| formula | system | functional | remark | adsorption-induced change in the spin magnetic moment of the ferromagnetic slab [μB per molecule] |
|---|---|---|---|---|
| clean Co(0001) | ordered monolayer of the amine C10H6F17N (R-NH2 → RNH2*, R = 1H,1H,2H,2H-perfluorodecyl), 3.81 molecules per square nanometre, with 2 in the computational cell | BEEF-vdW on rev-vdW-DF2 geometries | not checked against measurements; uncertain by about 0.2 μB | -0.3 |
| clean Ni(111) | ordered monolayer of the phosphonic acid C12H24F3O3P (R-PO(OH)2 → RPO3H* + ½ H2, R = 12,12,12-trifluorododecyl), 4.81 molecules per square nanometre, with 1 in the computational cell | rev-vdW-DF2 | not checked against measurements; uncertain by about 0.2 μB | 0.2 |